formula & symmetry & system & method & remark & result \\
\hline
bixbyite In$_{2}$O$_{3}$ & Ia-3, #206 & copper-on-indium substitution ($\mathrm{Cu_{In}}$), charge 0, spin 1, on the In site with 6 O at a mean 2.18 Å, about S6 symmetry, nucleus: In with 6 O at 2.14 to 2.23 Å, 6.36 Å from the atom with the most spin, mean of 6 alike & r2SCAN on HSE06 geometries & the isotropic part lacks core polarization & isotropic part of the ¹¹⁵In hyperfine interaction -1.69 MHz; axial hyperfine parameter b for indium-115 (with A∥ = a + 2b) 0.06 MHz \\
tetragonal BaNi$_{2}$P$_{2}$ & I4/mmm, #139 & r2SCAN-relaxed structure & PBEsol & - & (ρ₀λ)_a, constant mean free path 8.08 ×10⁻¹⁶ Ω m²; product of bulk resistivity and electron mean free path for current along c, with constant mean free path 21.5 ×10⁻¹⁶ Ω m²; resistivity × mean free path (constant MFP, based on direction-averaged conductivity) 10.2 ×10⁻¹⁶ Ω m² \\
gas-phase dissociative ionization e⁻ + ZrCp(NMe2)2 → Zr(NMe2)2⁺ + Cp + 2 e⁻ & - & - & r2SCAN-D4//ωB97X-D3(BJ) & not checked against measurements & 0 K thermochemical limit for the reaction 9.68 eV \\
antipolar orthorhombic Pbca ZrO$_{2}$ with a silicon cation fraction of 6.25% & - & in-plane lattice fixed to the polar phase's (001) plane at +1% biaxial strain, most stable orientation of this phase, one Zr$_{30}$Si$_{2}$O$_{64}$ special quasirandom structure & PBEsol & not checked against measurements & theoretical electronic band gap (counting any defect levels) 3.47 eV \\
gas-phase dissociation HfCp(OMe)2⁻ → Hf(OMe)2 + Cp⁻ & - & - & ωB97M-V//ωB97X-D3(BJ) & not checked against measurements; more diffuse functions might bind the anion more; the ion is at best metastable & dissociation energy (T = 0 K) 2.29 eV \\
cubic Ni$_{2}$ZrAl & Fm-3m, #225 & r2SCAN-relaxed structure & HSE06 + Boltzmann transport with a constant relaxation time & the same calculation in r2SCAN missed its lab check on Hall coefficients for a constant mean free path; the lattice has imaginary phonons at 295 K in one or more functionals & normal Hall coefficient at 295 K (low field, negative for n-type conduction) 0.234 ×10⁻¹⁰ m³/C \\
cubic Li$_{2}$AgIn & F-43m, #216 & - & RPBE & not checked against measurements & ballistic-limit conductance per cross-sectional area, current crossing the (001) plane 0.733 ×10¹⁵ S/m²; ballistic-limit conductance per cross-sectional area, current crossing the (110) plane 0.712 ×10¹⁵ S/m²; ballistic-limit conductance per cross-sectional area, current crossing the (111) plane 0.734 ×10¹⁵ S/m²; ballistic conductance per area, mean over all planes 0.726 ×10¹⁵ S/m² \\
Ge(111) terminated by one H atom per outermost Ge atom & - & reaction Ge-H* + MoO2Cl2 → Ge-MoO2Cl* + HCl (ligand exchange on a hydrogen-ended surface), surface supercell of 1.25 nm² & r2SCAN+rVV10 & - & ZPE correction to the activation barrier, relative to the adsorbed state -0.08 eV; zero-point correction to E$_{TS}$, with the separated reactants as the zero of energy -0.07 eV; ΔZPE_ads before reaction 0.01 eV; ZPE correction to the reaction energy, separated reactants → separated products -0.04 eV \\
clean AlN(10-10) surface & - & etch step *NH2 + *NH → *N + NH3(g) (NH3 forming from NH2 and a neighbouring NH; once the site has reacted with 3 HF), cell area 0.93 nm² & transition-state theory on HSE06-D3(BJ)//r2SCAN+rVV10 & not checked against measurements; the initial surface may have a lower form; the products lie above the transition state & log10 of the first-order rate constant k (s⁻¹) for crossing the barrier at 25 °C -38.8; log10 of the first-order rate constant k (s⁻¹) for crossing the barrier at 250 °C -16.3; log10 of the first-order rate constant k (s⁻¹) for crossing the barrier at 600 °C -4.3 \\
calcium-doped HfO$_{2}$ in the polar Pca2_1 phase, Ca on 3.12% of cation sites with compensating V_O on 1.56% of O sites & - & in-plane lattice fixed to the polar phase's (111) plane at -2% biaxial strain, most stable orientation of this phase, one Hf$_{31}$CaO$_{63}$ special quasirandom structure & r2SCAN+rVV10 & not checked against measurements & shortest pseudocubic lattice parameter 4.988 Å; intermediate-length cell edge in the pseudocubic setting 5.031 Å; largest pseudocubic lattice parameter 5.190 Å \\
single gas-phase pair of neutral Li and Ta atoms & - & lowest-lying state found, central collision (b = 0), energy in the centre-of-mass frame & scalar-relativistic MP2 & not checked against measurements & minimum approach distance at an energy of 300 eV 0.529 Å; minimum approach distance at an energy of 1000 eV 0.3466 Å; minimum approach distance at an energy of 3000 eV 0.2181 Å \\
HfFCl + Cl⁺ + 2e⁻ channel in the electron ionization of gas-phase HfFCl$_{2}$ & - & - & CCSD(T)//ωB97X-D3(BJ) & not checked against measurements; spin-contaminated & 0 K thermochemical limit for the reaction 18.00 eV \\
rhombohedral CaIr$_{3}$Si$_{7}$ & R-3c, #167 & r2SCAN-relaxed structure & r²SCAN & - & ballistic-limit conductance per cross-sectional area, current crossing the (0001) plane 0.185 ×10¹⁵ S/m²; ballistic-limit conductance per cross-sectional area, current crossing the (10-10) plane 0.263 ×10¹⁵ S/m²; ballistic-limit conductance per cross-sectional area, current crossing the (11-20) plane 0.266 ×10¹⁵ S/m²; ballistic-limit conductance per cross-sectional area, current crossing the (10-11) plane 0.255 ×10¹⁵ S/m² \\
free-standing (001) slab of monoclinic (P21/c) HfO$_{2}$ with 6 cation layers & - & bare 2×1 slab & r2SCAN+rVV10 & not checked against measurements & mean bond length of surface oxygen with 2 cation neighbours 2.03 Å; average Bader charge on surface O atoms bonded to 2 cations -1.28 e; mean bond length of surface oxygen with 3 cation neighbours 2.04 Å; average Bader charge on surface O atoms bonded to 3 cations -1.27 e; mean bond length of surface oxygen with 4 cation neighbours 2.23 Å; average Bader charge on surface O atoms bonded to 4 cations -1.36 e \\
amorphous InGaZnO4 (cooled at 270 K/ps) & - & Zn atom (bonded to 5 O; to 4 O without the defect; 2.40 Å from the defect) at interstitial H (charge -1; as a hydroxyl; nearest metals Zn at 2.4 Å, Zn at 2.5 Å, In at 2.7 Å, In at 2.8 Å and Ga at 3.2 Å) & r²SCAN & not checked against measurements; a learned potential made the glass; metals trap two of the electrons, and in HSE06 such forms are almost never as stable as charge +1; without the cell's charged background, about 0.2 eV higher per unit of positive charge; with the core hole its sign may differ & initial-state ΔBE(Zn 1s) vs. the Zn mean in the defect-free film -0.38 eV; initial-state Zn 1s core-level shift (CLS) from the same atom's binding energy in the pristine structure -0.36 eV \\
bare W(100) & - & one impact of a neutral 8 eV He atom, incident along the normal, on a line that passes 1.18 Å from W at the top and 1.79 Å from W at the top, slab at 0 K, at the moment of the greatest force on the projectile & r2SCAN molecular dynamics & one trajectory, not a mean & force acting on the projectile 13.6 eV/Å; distance r from the incident particle to the nearest W atom 1.42 Å; signed depth of the projectile from the uppermost host atom (positive downward) -0.70 Å; kinetic energy E$_{kin}$ of the bombarding particle 3.13 eV \\
bare Ru(0001) & - & reaction TiCl4 → TiCl3* + Cl* at a full inhibitor layer of bis(dimethylamino)dimethylsilane (bound by SiMe2(NMe2)2 → SiC6H17N2* + ½ H2; 1.9 per nm²), less one molecule per cell,, 1.57 nm² cell & r2SCAN+rVV10 & not checked against measurements & TS energy relative to separated reactants -3.40 eV; ΔE‡ (from the adsorbed state) 0.12 eV; inhibitor-induced shift in transition-state energy (inhibited minus uninhibited surface, each at its best site) -0.08 eV; energy change of reaction from isolated reactants to adsorbed products -3.67 eV \\
otherwise H-covered Si(001)-2×1 & - & reaction Cl* + H* → HCl(g) (recombinative desorption) at the two atoms of one dimer (Ge-Cl and Ge-H), 2.36 nm² cell & r2SCAN+rVV10 & - & zero-point energy correction to the reaction energy to the separated products -0.06 eV \\
a free-standing (001) film of 6 cation layers cut from polar orthorhombic (Pca21) ZrO2 & - & polar axis c, with 1 × (O²⁻ added on the positive face and O²⁻ taken off on the negative face) per 27 Å² cell, faces named by its polarization as cut & r2SCAN+rVV10 & not checked against measurements; the film left that phase as it relaxed, and what it became depends on the search & ⟨d$_{bond}$⟩ in cation layer 1 from the P+ face 2.066 Å; ⟨d$_{bond}$⟩ in cation layer 2 from the P+ face 2.141 Å; ⟨d$_{bond}$⟩ in cation layer 3 from the P+ face 2.141 Å; ⟨d$_{bond}$⟩ in cation layer 4 from the P+ face 2.138 Å; ⟨d$_{bond}$⟩ in cation layer 5 from the P+ face 2.131 Å; ⟨d$_{bond}$⟩ in cation layer 6 from the P+ face 2.067 Å \\
the aqueous cleavage of the Si-O bond of Si(CH3)3-OSiH3 (a cluster model of a low-k organosilicate) by water (helped by acetic acid) & - & 3 further explicit waters, etchant at 1 mol/L, direct path with no adduct & PBE0-D3(BJ)/SMD//B3LYP-D4 & this method missed its lab check & relative Gibbs energy of the pre-reactive complex (25 °C, separated reactants as zero) 21.4 kJ mol⁻¹; Gibbs energy of the transition state relative to the separated reactants (Si-O forms, Si-O breaks and H transfer, 25 °C) 104.4 kJ/mol; Gibbs free energy change from the separated reactants to the product complex at 25 °C 31.0 kJ mol⁻¹ \\
(110)-oriented bcc Mo/CsCl-type ScAl heterojunction & - & stack given from the bottom upwards, 9:4 matched surface cells, coherency strain up to 0.4%, azimuthal misorientation 19° between successive crystals' close-packed rows & RPBE & the same calculation in r2SCAN missed its lab check; an idealized interface & W$_{adh}$, ScAl on Mo 3.03 J/m² \\
Pt2Mo-type VNi$_{2}$ & Immm, #71 & crystal structure from r²SCAN, cell edges a, b, c in order of increasing length & HSE06 & - & Fermi velocity averaged over the Fermi surface 5.46 ×10⁵ m/s \\
hydroxylated α-Al2O3(0001), with 15.3 bridging OH per nm² & - & reaction O-H* + TaCl5 → O-TaCl4* + HCl (first ligand exchange), 1.37 nm² cell & r2SCAN+rVV10 & this method missed its lab check on barriers; a lower path may exist & forward barrier from an intermediate state 0.87 eV; transition state energy with respect to the isolated reactants -0.81 eV; reverse activation barrier with an intermediate as starting state 0.67 eV; overall reaction barrier, maximum energy rise from any state to a subsequent state, including product desorption 0.94 eV \\
oxygen vacancy (V_O) close to the interface between amorphous Al$_{2}$O$_{3}$ and amorphous InGa$_{3}$Zn$_{2}$O$_{8}$ & - & 2.6 Å into the amorphous InGa3Zn2O8 from interface 1, total charge +1, reaction: H in the O vacancy → the vacancy + H on a nearby anion & r2SCAN + transition-state theory with a kT/h prefactor & one path at one site in one model; not checked against measurements & order of magnitude, log10(k/s⁻¹), of the forward rate with zero-point vibrational energy correction at 125 °C 2.3; order of magnitude, log10(k/s⁻¹), of the forward rate with zero-point vibrational energy correction at 400 °C 6.9 \\
amorphous indium gallium zinc oxide with an atomic ratio of In:Ga:Zn = 4:1:1 & - & Ga atom (bonded to 4 O; 2.99 Å from the defect) at interstitial H (charge +1; as a hydroxyl; nearest metals In at 2.4 Å, In at 2.8 Å, In at 2.8 Å, In at 2.9 Å and Ga at 3.0 Å) & LAK on r2SCAN geometries & such values missed their lab check; a learned potential made the glass & C_Q(⁷¹Ga) -18.1 MHz \\
wurtzite AlN with Zn on 8.33% of the cation sites and Hf on 8.33% of the cation sites & - & (0001) film at -2% biaxial strain, one quasi-random Al40Zn4Hf4N48 cell, single domain & LDA & not checked against measurements & C11 383 GPa; C12 172 GPa; C13 128 GPa; C33 366 GPa; C44 90 GPa \\
single gas-phase pair of neutral Rb and Ir atoms & - & pair energy minus the sum of the isolated-atom energies, lowest state found & scalar-relativistic r2SCAN & not checked against measurements; lacks spin-orbit coupling, which matters here & pair interaction energy at an interatomic distance of 1.1 Å 142.0 eV; pair interaction energy at an interatomic distance of 1.2 Å 88.98 eV; pair interaction energy at an interatomic distance of 1.3 Å 55.79 eV; pair interaction energy at an interatomic distance of 1.4 Å 34.67 eV; pair interaction energy at an interatomic distance of 1.5 Å 21.14 eV; pair interaction energy at an interatomic distance of 1.6 Å 12.51 eV \\
wurtzite GaN & P63mc & Rh on Ga's site, charge +2, no free-carrier scattering, 1e20 defects/cm³ & HSE06 (partly with r2SCAN force constants) + T-matrix and Boltzmann transport & the same calculation in r2SCAN missed its lab check on dopants that give free carriers; the defect's scattering is probably a little low; from a small supercell, whose images affect the defect strongly & κ$_{L}$ (⊥ c, 300 K) 140 W m⁻¹ K⁻¹; lattice thermal conductivity along the c axis at 300 K 127 W m⁻¹ K⁻¹ \\
Si$_{36}$N$_{22}$C$_{28}$H$_{54}$ model of a-SiCN:H at 39 at% H & - & one H2 molecule, at the bottleneck of one cell, ring of 12 Si, 5 C and 7 N atoms, centered 1.75 Å from the nearest atom of the unperturbed glass, shortest contact H–H 1.87 Å & rev-vdW-DF2 on r2SCAN+rVV10 geometries & not checked against measurements; the glass is a bond-switching model & activation energy of permeability (peak of the lowest-barrier path across the glass, gas-phase reference) 0.71 eV; E$_{a}$ for diffusion (highest transition state on the easiest route through the glass vs. the most stable site) 0.85 eV \\
amorphous indium gallium zinc oxide with an atomic ratio of In:Ga:Zn = 2:1:2 & - & Ga atom (bonded to 4 O; 3.80 Å from the defect) at interstitial H (charge -1; as H on metal; nearest metals Zn at 1.6 Å, Zn at 1.7 Å, Ga at 2.8 Å, Zn at 3.3 Å and Ga at 3.3 Å) & r²SCAN & not checked against measurements; a learned potential made the glass; usually not the lowest form at this charge; without the cell's charged background, about 0.2 eV higher per unit of positive charge; with the core hole its sign may differ & initial-state ΔBE(Ga 1s) vs. the Ga mean in the defect-free film -0.23 eV; initial-state Ga 1s core-level shift (CLS) from the same atom's binding energy in the pristine structure 0.00 eV \\
amorphous indium gallium zinc oxide with an atomic ratio of In:Ga:Zn = 5:1:6 & - & O atom (bonded to 2 In and 2 Zn; 3.75 Å from the defect) at an O vacancy (charge 0; the missing O was bonded to 1 In and 3 Zn; nearest metals In at 1.5 Å, Zn at 1.8 Å, Zn at 1.9 Å, Zn at 2.6 Å and Zn at 3.0 Å) & HSE06 on r2SCAN geometries & such values missed their lab check; a learned potential made the glass & ¹⁷O quadrupole coupling constant (C_Q) -2.24 MHz \\
hydroxylated (101) surface of α-cristobalite SiO$_{2}$, 4.9 OH nm⁻², all single silanols & - & reaction O-SiH2(NEt2)* + O → O-SiH(NEt2)* + OH (hydrogen abstraction by a radical; following O-H* + SiH2(NEt2)2 → O-SiH2(NEt2)* + HNEt2; the grafted Si is bonded to one O of the surface), surface supercell of 1.63 nm² & ωB97M-V//r2SCAN+rVV10 with a CCSD(T) cluster correction & not checked against measurements; a lower path may exist; a spin crossing wasn't calculated; the path was followed in a higher electronic state; the saddle may be that of another motion & overall reaction barrier, maximum energy rise from any state to a subsequent state, including product desorption 6.20 eV \\